Compound & Symmetry & System & Method & Remark & Result \\
\hline
clean Cu(111) & - & dichlorobis(cyclopentadienyl)hafnium adsorbed on a full inhibitor layer of acetylacetone (enol) (bound by Hacac → C5H7O2* + ½ H2; 2.7 per nm²), 1.48 nm² cell, gas at 10 Pa & transition-state theory on rev-vdW-DF2//r2SCAN+rVV10 & not checked against measurements; the inhibitors move aside, over an unknown barrier; with estimated vibrations & log10 of the equilibrium fractional coverage of the molecular (non-dissociated) precursor state at 250 °C, ignoring its reactions -8.2 \\
180° domain wall parallel to (21$\bar{3}$0) in CuBr (wurtzite, P6_3mc) & - & an IDB* with a kink every 2½ cells, whose step moves those kinks & r2SCAN+rVV10 & not checked against measurements & polarization jump across the domain wall 60.5 μC/cm² \\
Nb-substituted SnO$_2$ (P42/mnm, Sn-site dopant fraction x = 6.25%, N_Nb = 1.7×10²¹ cm⁻³) & - & periodic array of neutral dopants, at the undoped r2SCAN lattice, no spin-orbit coupling & TASK on r2SCAN geometries & not checked against measurements; dopant states pin the Fermi level, so the carrier count is an estimate & ratio of doped to pristine conduction band velocity where E$_F$ would lie with one electron per dopant, corrected for the array's zone folding 0.97; spectral weight of the unfolded conduction band at the level corresponding to one electron per dopant 91 %; Nb character of the CB (at E$_F$ for 1 e⁻ per dopant) 1.6 %; conduction-band character from the original atom on the dopant site before substitution, at the one-electron-per-dopant Fermi level 3.3 % \\
MnP-type NiSi & Pnma & interstitial He, in the lowest form on its migration path & PBEsol & not checked against measurements & trace of the relaxation volume tensor 6.7 Å^3 \\
bare Cu(111) versus methylated amorphous SiO2 (a model of SiOCH), with 2.8 Si-CH3 and 1.4 OH per nm² & - & initial uptake of pentakis(dimethylamido)tantalum after the inhibitor butanethiol (100 Pa; a layer with a one-molecule gap in each cell wherever it stays), precursor at 10 Pa & transition-state theory on r2SCAN+rVV10 (no better than guessing on published processes) & this method missed its lab check on sticking probabilities; first steps on ideal surfaces, not a film's selectivity; one patch of a glass that a learned potential made; the limits are for a further step that takes 1 s or no time; the slab may have a lower form; this approach missed its lab check on selectivity; uptake on Cu(111) is rough & lower estimate of log10 of the relative uptake rate, Cu(111) vs. SiOCH, at T = 150 °C -41.9; lower estimate of log10 of the relative uptake rate, Cu(111) vs. SiOCH, at T = 250 °C -35.0; log10(uptake rate on Cu(111) / uptake rate on SiOCH) at 150 °C, upper limit -35.8; log10(uptake rate on Cu(111) / uptake rate on SiOCH) at 250 °C, upper limit -30.0 \\
Ca/Mo co-substituted HfO$_2$ (monoclinic, P21/c) with cation fractions of 6.25% and 6.25%, respectively & - & stress-free, one quasi-random Hf28Ca2Mo2O64 cell & HSE06 & not checked against measurements & shortest lattice parameter of the pseudocubic cell 5.132 Å; intermediate pseudo-cubic cell parameter 5.176 Å; longest edge of the pseudocubic cell 5.316 Å \\
amorphous indium-zinc oxide (5:1 In:Zn) & - & O atom (neighbours In at 2.07 Å (which has 3 O), In at 2.16 Å (6 O), In at 2.28 Å (6 O), In at 2.36 Å (6 O); 3.08 Å from the defect) at an O vacancy (charge +1; the missing O was bonded to 3 In; nearest metals In at 1.8 Å, In at 2.0 Å, In at 2.2 Å, In at 3.6 Å and In at 3.6 Å) & HSE06 on r2SCAN geometries & a learned potential made the glass; this form is never the stable one in HSE06 & s-projected atomic spin population (PAW sphere) 0.004 electrons; p-orbital spin population in the atom's PAW sphere 0.062 electrons \\
the sublimation 1/2 Zn2(C6H12NS2)4(s) → ZnC12H24N2S4(g) (C6H12NS2 has SMILES CCN(C(=S)[S-])C(C)C) & - & molecular crystal, space group P21/c, 2 formula units per primitive cell & rev-vdW-DF2 & this method missed its lab check on differences between like compounds; this functional's sublimation energies depend on the pseudopotentials & static energy of sublimation ΔE$_{sub}$, phonons and molecular vibrations excluded 164.1 kJ mol⁻¹; latent heat of sublimation at 298 K 161.5 kJ mol⁻¹ \\
isolated neutral Ne–Sr atom pair & - & lowest electronic state found, spin-unrestricted & scalar-relativistic CCSD(T) & unlike r2SCAN's & N↑ − N↓ at 0.3 Å separation 2; N↑ − N↓ at 0.35 Å separation 2; N↑ − N↓ at 0.4 Å separation 2; N↑ − N↓ at 0.45 Å separation 2; N↑ − N↓ at 0.5 Å separation 2; N↑ − N↓ at 0.6 Å separation 2 \\
bare Mo(110) surface versus a methylated amorphous SiO$_2$ surface used to model SiOCH, with 2.8 Si-CH$_3$ and 1.4 OH per nm² & - & initial uptake of MoF6 with no inhibitor, precursor at 10 Pa & transition-state theory on r2SCAN+rVV10 (no better than guessing on published processes) & this method missed its lab check on sticking probabilities; first steps on ideal surfaces, not a film's selectivity; one patch of a glass that a learned potential made; the slab may have a lower form; this approach missed its lab check on selectivity; uptake on Mo(110) may be too high & log10 of the ratio of the uptake rate on Mo(110) to that on SiOCH at 250 °C 7.3; log10 of the ratio of the uptake rate on Mo(110) to that on SiOCH at 400 °C 6.7; log10 of the ratio of the uptake rate on Mo(110) to that on SiOCH at 550 °C 6.2 \\
Rh(C2H4)2Cp adsorbed on Rh(111) precovered with 10.2 O per nm² & - & 1.57 nm² cell & rev-vdW-DF2 & this method missed its lab check on clean surfaces; it binds differently on the clean surface & change in adsorption energy relative to the clean surface (positive = weaker binding) 0.25 eV \\
diamond cubic elemental silicon & - & point defect Y$_{\mathrm{Si}}$, charge -1, Y relaxed off the site, no free-carrier scattering & HSE06 (partly with r2SCAN force constants) + T-matrix and Boltzmann transport & the same calculation in r2SCAN missed its lab check on dopants that give free carriers; from a small supercell, whose images affect the defect strongly; rough, as an atom is too loosely held to be harmonic & κ$_L$ at room temperature with 1 × 10¹⁷ defects/cm³ 172 W/m-K; lattice thermal conductivity at room temperature for a defect concentration of 1 × 10¹⁸ cm⁻³ 160 W/m-K; lattice thermal conductivity at room temperature for a defect concentration of 1 × 10¹⁹ cm⁻³ 113 W/m-K; lattice heat conductivity for 1 × 10²⁰ defects per cubic centimetre at room temperature 42.9 W/m-K \\
reaction HF + Ge(OH)$_2$(SiH$_3$)$_2$ → GeF(OH)$_2$(SiH$_3$) + SiH$_4$ in aqueous solution & - & undissociated molecules at 1 mol/L in pure water, no explicit solvent & DLPNO-CCSD(T)/CBS//B3LYP-D4 plus ωB97M-V/SMD solvation & checked against only a few measurements; the continuum hydrates HF too weakly & change in Gibbs energy on reaction at 25 °C -65.0 kJ mol⁻¹ \\
oxygen-deficient ferroelectric o-phase ZrO$_2$ (Pca2_1), uncompensated, O-site vacancy fraction 6.25% & - & stress-free, Zr32O60 cell, uniform polarization reversal through the tetragonal structure & LDA & not checked against measurements & energy difference between the reversed and initial states at fixed dopant positions 0.4 meV per formula unit; spontaneous polarisation along c, taken as half the switched charge 61.5 μC/cm² \\
diplatinum silicide & I4/mmm, no. 139 & paired Pt and Si vacancies & PBEsol & not checked against measurements & pairing energy (Si vacancy and Pt vacancy, energy cost of separating the pair) -0.01 eV \\
the gas-phase ion-pair formation e⁻ + MoCl4(OiPr) → MoCl4⁻ + OiPr⁺ (rearranged) + e⁻ & - & - & ωB97M-V//ωB97X-D3(BJ) & not checked against measurements; far from the other functionals & thermochemical threshold at 0 K 4.96 eV \\